{"formula": "ScTe4", "sg": "P4/mcc, tetragonal", "xc": "HSE06", "theoretical energy gap including spin-orbit interaction [eV]": 0.00}
{"formula": "HfFeSn", "sg": "P-62m, hexagonal", "xc": "r2SCAN", "theoretical energy gap including spin-orbit interaction [eV]": 0.00}